DFT results

| Crystal | System | Functional | Remark | Result |
|---|---|---|---|---|
| amorphous HfO$_{2}$ surface at a coverage of 6.7 F atoms per nm² | C atom (bonded to H, O and 2 C) of intact adsorbed iPrOH, coverage 0.84 per nm² | r2SCAN ΔSCF on r2SCAN+rVV10 geometries | its lab check passed, but had no case like this; one small patch, and a learned potential made the glass; the surface is metastable, as it has a lower form; a bond of the surface opens | C 1s binding energy (referenced to the vacuum level of the adsorbate-free surface, calibrated to one measured line) 292.55 eV |
| bare Cu(111) | C atom (in C8H24N4Ta; bonded to 3 H and N; one of 8 alike) of the adsorbed product of the step Ta(NMe2)5 → Ta(NMe2)4* + NMe2*, coverage 1.14 per nm² | RPBE ΔSCF on r2SCAN+rVV10 geometries | its lab check passed, but had no case like this; the product may have lower forms; the hole is probably overscreened in this small cell | BE(C 1s) relative to the Fermi edge with single-line experimental calibration 286.23 eV |